- Ge1 N2 Sr1 (I-42d): DFT-PBEsol elastic constant C13 82.70 GPa, elastic constant C33 112.9 GPa, elastic constant C44 72.89 GPa, Poisson's ratio (Hill average) 0.286, longitudinal speed of sound in a polycrystal 5.909 km/s, transverse speed of sound in a polycrystal 3.236 km/s
- S2 Sb3 Sc1 Se4 (Pm): r2SCAN-L (remark: doubtful: it includes the strain energy of another functional's geometry) formation energy -0.69 eV/atom
- hexagonal Mn3Ge (P63/mmc), -2.4% biaxial strain in the (11-20) plane: PET-OMat-S (machine-learned potential) lowest optical phonon at the zone centre (negative if imaginary) 120.6 cm⁻¹
- Ag2 Na1 O9 Ta3 (P-3m1): DFT-PBEsol hole mass (harmonic mean over directions) 1.759 m_e
- Co2 Ga3 Mn1 (P4/mmm), -3.6% biaxial strain in the (110) plane, other dimensions held: DFT-PBEsol magnetic moment 0.37 μB/atom
- KGaSi (P-6m2): PBEsol+D3(BJ) (remark: doubtful: the gap is so narrow that the bands may be crossed or inverted) calculated band gap 0.12 eV
- Na3Ag2AuF6 (C2/m), +0.8% biaxial strain in the (001) plane: DFT-HSE06 calculated band gap 3.45 eV
- Ca4 F4 S1 Te1 (C2/m): SevenNet-0 (machine-learned potential) formation energy -3.02 eV/atom
- Ir1 Ru2 (Immm): r2SCAN-L formation energy 0.00 eV/atom
- Mo2 S1 Se2 Te3 W1 (Cm), +3% biaxial strain in the (001) plane, other dimensions held: BEEF-vdW calculated band gap 0.66 eV
- Hg2SSe (P3m1): DFT (LDA) calculated band gap 0.00 eV
- Ge3 S2 Se1 (P4/mmm): SevenNet-l3i5 (machine-learned potential) formation energy -0.18 eV/atom